First-principles data

- AlSr3Sb3 (space group Cmce), p-type conduction: HSE06 + SOC S at carrier concentration 1e+18 cm⁻³ and T = 300 K 458 uV/K, S at carrier concentration 1e+19 cm⁻³ and T = 300 K 267 uV/K, S at carrier concentration 1e+20 cm⁻³ and T = 300 K 106 uV/K, S at carrier concentration 1e+21 cm⁻³ and T = 300 K 23 uV/K
- AuBr (space group P42/ncm), electrons: r²SCAN + SOC S at carrier concentration 1e+18 cm⁻³ and T = 300 K -451 uV/K, S at carrier concentration 1e+19 cm⁻³ and T = 300 K -256 uV/K, S at carrier concentration 1e+20 cm⁻³ and T = 300 K -110 uV/K, S at carrier concentration 1e+21 cm⁻³ and T = 300 K -78 uV/K
- TlSe-type In0.5Ga0.5Se (space group I4/mcm), p-type conduction: r²SCAN + SOC (remark: The undoped crystal's own electrons and holes change the coefficient by 10 μV/K or more up to 10²⁰ per cm³ at 300 K, up to 10²⁰ at 600 K and up to 10²⁰ at 900 K, and the second set's often at heavier doping and lower temperature too. Those values hang on the overlap, and on giving electrons and holes the same relaxation time. r2SCAN can close a real gap. HSE06 gives these bands a gap of 0.10 eV) S at carrier concentration 1e+18 cm⁻³ and T = 300 K 32 uV/K, S at carrier concentration 1e+19 cm⁻³ and T = 300 K 47 uV/K, S at carrier concentration 1e+20 cm⁻³ and T = 300 K 88 uV/K, S at carrier concentration 1e+21 cm⁻³ and T = 300 K 20 uV/K
- ordered Mg0.25Zn0.75O (space group Pmn21), p-type conduction: HSE06 + SOC S at carrier concentration 1e+18 cm⁻³ and T = 300 K 688 uV/K, S at carrier concentration 1e+19 cm⁻³ and T = 300 K 490 uV/K, S at carrier concentration 1e+20 cm⁻³ and T = 300 K 296 uV/K, S at carrier concentration 1e+21 cm⁻³ and T = 300 K 127 uV/K